Computed values

Formula & Symmetry & Functional & Theoretical band gap E$_g$ [eV] \\
\hline
ThIBr & P63/mmc & HSE & 0.0 \\